BaMg2Au3 (space group P4/mmm)
functional: mBEEF
atomic volume: 21 Å^3/atom